DFT results

| Crystal | Space group | System | Theory | Remark | Result |
|---|---|---|---|---|---|
| gaseous RhCp(CO)(PMe3)⁺ | - | doublet, cation of: carbonyl(cyclopentadienyl)(trimethylphosphine)rhodium | ωB97X-D3(BJ) | - | Hirshfeld spin population on the carbonyl ligand 0.06; Hirshfeld spin density on the trimethylphosphine ligand 0.05 |
| wurtzite ZnO | P63mc | N on O's site next to interstitial Zn, charge +2, spin 1/2, about C1 symmetry, nucleus: Zn with 3 O at 1.95 to 1.97 Å and 1 N at 2.09 Å, 2.09 Å from the atom with the most spin | hybrid DFT (HSE06) | the isotropic part lacks core polarization | ⁶⁷Zn Fermi contact parameter a -12.0 MHz; ⁶⁷Zn dipolar hyperfine coupling T (A∥ = a_iso + 2T) 6.17 MHz |
| CCHCCH₂O* on Ru(10-11) | - | - | rev-vdW-DF2 | - | smallest bond length between C of the adsorbate and Ru of the surface 1.98 Å; smallest bond length between O of the adsorbate and Ru of the surface 2.09 Å; r_max(C–C), adsorbate-internal bonds 1.49 Å; largest C-H bond length inside the adsorbate 1.11 Å; d(C–O) in the adsorbate 1.43 Å |
| elementary step Ir(CH₂CHCCH₂)* + * → Ir* + CH₂CHCCH₂* on Ir(111) | - | - | harmonic transition-state theory on rev-vdW-DF2 | this method missed its lab check on barriers | log10(k_f/s⁻¹) at 200 °C 7.4; log10(k_f/s⁻¹) at 300 °C 8.3; log10(k_f/s⁻¹) at 400 °C 8.9; common logarithm of the rate constant of the back reaction in s⁻¹ per site, at 300 °C and unit coverages 8.1 |
| diamond (C) | - | substitutional aluminum, in its lowest form at each charge | hybrid DFT (HSE06) | a charge isn't stable at this strain | charge transition level ε(+1/0) relative to the VBM at -2% biaxial strain in the (001) plane, most favorable defect orientation -0.028 eV; charge transition level ε(+1/0) relative to the VBM at +2% biaxial strain in the (001) plane, most favorable defect orientation -0.162 eV; (+1/0) charge transition level above the VBM at -1% strain under uniaxial stress along [110], most favorable defect orientation -0.013 eV |
| all-amorphous HfO₂-on-SiO₂ stack | - | Si atom (bonded to 3 O at 1.73 to 1.74 Å; 1.8 Å from the defect's centre; 3.2 Å into the amorphous SiO2 from the interface) at an O vacancy (charge -2; 3.1 Å into the amorphous SiO2 from the interface) in a stack | HSE06 ΔSCF | atoms' shifts narrowly missed their lab check; one small model of the interface; the frozen core made Si's shifts 12% too large in test molecules; not converged with the cell's size | core-level shift (CLS) of Si 2p from its mean binding energy inside the pristine (defect-free) amorphous SiO₂ -3.99 eV |
| zinc blende BP | F-43m | beryllium replacing boron, charge -1, no free-carrier scattering | PBEsol (partly with r²SCAN force constants) + T-matrix and Boltzmann transport | the same calculation in r2SCAN missed its lab check on dopants that give free carriers | threshold defect concentration (10% decrease in lattice thermal conductivity κ_lat, 300 K) 1.9e+19 per cm³; threshold defect concentration (50% decrease in lattice thermal conductivity κ_lat, 300 K) 3.2e+20 per cm³ |
| pair of neutral B and Ca atoms in vacuum | - | lowest electronic state found, relative to the separate atoms | scalar-relativistic LDA | not checked against measurements | interaction energy at a separation of 0.1 Å 7526.8 eV; interaction energy at a separation of 0.125 Å 5300.0 eV; interaction energy at a separation of 0.15 Å 3929.5 eV; interaction energy at a separation of 0.2 Å 2366.2 eV; interaction energy at a separation of 0.25 Å 1516.1 eV; interaction energy at a separation of 0.3 Å 1010.4 eV |
| La-doped wurtzite Al₀.₇₅Sc₀.₂₅N with La on 8.33% of cation sites | - | (0001) film at -1% biaxial strain, one quasi-random Al32Sc12La4N48 cell, single domain | r²SCAN+rVV10 | this method missed its lab check | piezoelectric strain coefficient d33,f of a clamped thin film, normal to the film plane 8.36 pm/V |
| Ga₁₀NiLa₂ | I4/mmm | r2SCAN structure | LAK | - | average Fermi velocity 7.18 ×10⁵ m/s |
| the reaction 1/2 [CoCl2]2(g) + 6 SiH2I2(g) → CoSi2(s) + 3 SiI4(g) + SiCl2(g) + 6 H2(g) | - | - | ωB97M(2) with measured sublimation enthalpies and rev-vdW-DF2's formation energy of the solid | the same calculation in ωB97M-V missed its lab check | enthalpy of reaction at 298 K -1.90 eV |
| dissociation step HCl(a) → Cl(a) + H(a) on TiAl(110) (γ phase, Al termination) | - | - | harmonic transition-state theory on optB88-vdW//rev-vdW-DF2 | the same calculation in rev-vdW-DF2 missed its lab check on barriers | log10(k_f/s⁻¹) at 200 °C 11.6; log10(k_f/s⁻¹) at 300 °C 11.7; log10(k_f/s⁻¹) at 400 °C 11.7; common logarithm of the rate constant of the back reaction in s⁻¹ per site, at 300 °C and unit coverages -1.7; log10 of the reactive sticking probability at 300 °C -0.3 |